Computed values

compound, system, functional, remark, result
α-cristobalite SiO₂(101) surface with 4.9 single silanols/nm², "etch step (*O)3Sn(OH) + HF(g) + H2O(g) → (*O)3SnF + H2O(g) + H2O(g) (HF replacing OH, with H2O as the proton's relay; Sn in place of the reacting Si atom), supercell cross-section 1.63 nm²", rev-vdW-DF2//r²SCAN+rVV10, "not checked against measurements; a lower adsorbed state, with the proton already passed, may exist", coadsorption energy E_coads of both reactant molecules (negative = bound) -1.54 eV
amorphous InGaZnO4 (cooled at 270 K/ps), "O atom (bonded to 2 In and 2 Ga; 2.52 Å from the defect) at interstitial H (charge +1; as a hydroxyl; nearest metals Ga at 2.4 Å, In at 2.6 Å, In at 2.8 Å, Zn at 2.9 Å and Ga at 3.1 Å)", r2SCAN, such values missed their lab check; a learned potential made the glass, ¹⁷O C_Q -2.71 MHz; asymmetry parameter of the nuclear quadrupole interaction 0.61